With r2SCAN+D3(BJ)-ATM, we obtain for a Bi_Te center (site 2 of 2) in ordered Ba0.5Sr0.5AgTeF (#99) (1-in-8 replacement) (remark: doubtful) a M_tot per cell of 0.333 μ_B and a largest atomic spin magnetic moment of 0.087 μ_B. With PET-OMat-S (machine-learned potential), we obtain for NiSiSe (Pca21) a GH of 68.84 GPa, a Young's modulus E in the Hill approximation of 171.7 GPa, a Poisson's ratio (Hill) of 0.247, a speed of sound (longitudinal, polycrystalline) of 5.886 km s⁻¹, a polycrystalline shear wave velocity of 3.410 km s⁻¹ and a Debye temperature from elastic constants of 452.0 K. Calculations on ordered Hf0.625Ti0.375C (#12) with MS-PBEl yield a calculated VBM–CBM gap of 0.00 eV. Calculations on a Va_V (q = 0) center (site 5 of 5) in V14MoIr (#123) (32 atoms per supercell) with SOGGA yield an average DOS within approximately ±0.4 eV of the Fermi level of 1.299 states/eV per atom. With r²SCAN, we obtain for Hf2PdP2 (#194) a length of lattice vector a of 3.908 Å, a unit-cell parameter c of 12.80 Å, a volumetric mass density of 10.30 g/cm3, a nearest-neighbor distance averaged over all atoms of 2.473 Å and a minimum nearest-neighbour distance of 2.257 Å. Calculations on a Pb_Hf center (next to 2 C and 4 N) in Hf3CN2 (#123) (1-in-24 replacement) with r²SCAN yield a length of lattice vector a of 3.245 Å, a unit-cell parameter c of 13.81 Å, an average of the 6 shortest interatomic distances from the doping site of 2.450 Å and a relative change in mean atomic volume of 1.939 %. Calculations on a La5SnTe4(1 1 0) slab (#87) (14.4 Å thick film) with HSE03 yield an average DOS within approximately ±0.2 eV of the Fermi level of 0.488 states/eV per atom. Calculations on the (110) surface of Nb5Cu (P4/mmm) (9.3 Å film) with r2SCAN+SOC yield an average DOS within approximately ±0.2 eV of the Fermi level of 1.005 states/eV per atom. Calculations on a free-standing 2D crystal of SnTe (#62) (1 layer thick) with rVV10 yield a cleavage energy of 0.48 J m-2. With r2SCAN+D3(BJ), we obtain for a free-standing 2D crystal of HgTeSe2 (#12) (N = 2 layers) an EA of 4.08 eV. With r²SCAN, we obtain for a neutral Ag-on-K antisite in KAgC2 (P4/mmm) (32-atom cell, from the pure elements) an E_f of 3.00 eV. Calculations on a (100) slab of KMnF3 (t ≈ 9 Å, outermost F atoms replaced with Cl) with HSE12 yield a magnetic moment per atom of 1.00 μB/atom. Calculations on a neutral Ga vacancy (site 2 of 3) in Ga3BN2P2 (P3m1) (32-atom cell, from the pure elements) with HSE06 (remark: doubtful: it includes the strain energy of another functional's geometry) yield an E_f of 1.18 eV. With PBEsol, we obtain for a Ni_Fe center in CoFe (#187) (1-in-18 replacement) (remark: doubtful: it relaxed to a cell whose proportions differ from the given one's by over 8%) an average DOS within approximately ±0.4 eV of the Fermi level of 1.528 states/eV per atom, a spin polarization ratio near the Fermi energy of 18.06 %, a M_tot per cell of 21.27 μ_B and a largest atomic spin magnetic moment of 1.839 μ_B. With revPBE0, we obtain for a Se_Ni center in Ba3NiO4 (#167) (1-in-4 replacement) a calculated width of the largest electronic gap close to EF of 4.166 eV, a calculated E_gap (HOMO-LUMO) of 4.166 eV, a M_tot per cell of 6 μ_B and a largest atomic spin magnetic moment of 1.555 μ_B. With HSE06, we obtain for SrMg2PtSi (#107) a calculated VBM–CBM gap of 0.00 eV. Calculations on a (110) film of WNi2 (about 11 Å thick ({111} on the underlying cubic axes), with Co for the outermost Ni) with PBEsol yield a nearest-neighbor distance averaged over all atoms of 2.470 Å, an out-of-plane distance between the outermost atoms of 8.424 Å and a nearest-neighbour separation between a substitutional atom and the host film of 2.437 Å. Calculations on Ga2Al4AsSb5 (#5) with DD-RSH-CAM yield a calculated width of the largest electronic gap close to EF of 1.395 eV and a calculated E_gap (HOMO-LUMO) of 1.395 eV. Calculations on a Sn_Sc center in Ra2ScCuO4 (#123) (1-in-4 replacement) with DSH (remark: doubtful) yield a M_tot per cell of 0.250 μ_B and a largest atomic spin magnetic moment of 0.055 μ_B. Calculations on a Sn_Ti center (next to 3 C) in Ti5Al2C2N (#166) (1-in-20 replacement) with r²SCAN yield an average DOS within approximately ±0.4 eV of the Fermi level of 0.385 states/eV per atom. With MACE-MPA-0 (machine-learned potential), we obtain for CdPbO3 (#148) a formation energy of -1.11 eV/atom. Calculations on a MgFeRhPt(1 1 0) slab (#216) (8.6 Å thick film) with HISS yield a calculated VBM–CBM gap of 0.00 eV. With r²SCAN, we obtain for La2Mn4RhB4 (#69) a calculated VBM–CBM gap of 0.00 eV. Calculations on ordered Mg2.5Zn0.5In (#12) with PBEsol yield an average DOS within approximately ±0.4 eV of the Fermi level of 0.380 states/eV per atom.